Computed values

With r2SCAN+rVV10, we obtain for a surface Co atom (bonded to 9 Co, and to N and 2 Si of the adsorbate; level with the adsorbate-free surface's top heavy atom) beside intact adsorbed trisilylamine on clean Co(0001) surface (coverage 1.19 × 10¹⁴ cm⁻²) (remark: at best metastable, as a reacted form is lower) a shortest bond length Co-Co of 2.37 Å, a longest bond length Co-Co of 2.53 Å, a bond length Co-N (to the adsorbate) of 2.20 Å and a bond length Co-Si (to the adsorbate) of 2.64 Å.